Simulation summary

At the ωB97M-V/SMD//B3LYP-D4 level, the aqueous cleavage of the Si-N bond of the silicon-rich nitride cluster model Si(SiH₃)₂(NH₂)-NHSiH₃ by HF₂⁻ (3 further explicit waters, etchant at 1 mol/L, associative path) (remark: this method missed its lab check; the change with temperature is unreliable; probably overstates the barrier, as another protonated group would leave first; ωB97M-V's Si-N barriers are far below those from measured etch rates) shows a Gibbs free energy of activation ΔG‡ at 80 °C for the greatest climb from the reactants or any previously reached minimum of 49.1 kJ/mol and a common logarithm of the transition-state theory (TST) rate per bond per second in 1 molar etchant at 80 °C of 5.6.
At the HSE06 level, the Liᵢ-Zn_Ga complex in monoclinic Ga₂O₃ (charge +1, spin 1/2, on the Ga site with 4 O at a mean 1.84 Å, about C1 symmetry, nucleus: Zn with 4 O at 1.85 to 2.02 Å and 1 Li at 2.27 Å, part of the defect, 1.92 Å from the atom with the most spin) (remark: the isotropic part lacks core polarization) shows a ⁶⁷Zn isotropic hyperfine interaction A_iso of -14.0 MHz and a ⁶⁷Zn dipolar hyperfine coupling T (A∥ = a_iso + 2T) of -1.19 MHz.